First-principles data

PBE+D3 run on H3 In1 O3 in R3̄, No. 148 finished: theoretical least direct gap = 2.96 eV [observed: H3 In1 O3 (Im-3): band gap = 5.17 eV]
r2SCANh run on Se3 Zr1 in P2₁/m, No. 11 finished: theoretical least direct gap = 1.53 eV